Ba4SiGeTe8 [#6] | PBEsol+D3(BJ) (remark: doubtful: it includes the strain energy of another functional's geometry) | E_mix (ref. Ba2SiTe4 and Ba2GeTe4, both P21/m): 0.792 meV atom⁻¹